DFT results

According to GGA-PBEsol, the (11-20) face of rhombohedral YSiO [#166] (5.6 Å film) has a workfunction of 3.52 eV. At the HSE level, the (100) face of orthorhombic SrCo2GeN [#63] (3.9 Å film) shows a workfunction of 3.29 eV. At the LDA level, the (010) surface of MgRuGa2 [P21/c] (3.7 Å film) shows a workfunction of 3.84 eV. At the r²SCAN level, the (001) face of monoclinic Sc3Zr2Co2 [#12] (14.9 Å film) shows a workfunction of 2.72 eV. At the HSE level, the (10-10) face of trigonal Ni2CuIn2 [#164] (14.3 Å film) shows a workfunction of 4.25 eV. According to GGA-PBEsol, the (001) face of orthorhombic HfCrAl4 [#51] (19.7 Å film) has a workfunction of 4.27 eV. According to LDA, the (001) face of orthorhombic TaRh2 [#63] (5.8 Å film) has a workfunction of 4.74 eV. According to HSEsol, the (100) face of orthorhombic Zr2PtSi2Ge [#31] (8.1 Å film) has a workfunction of 4.20 eV.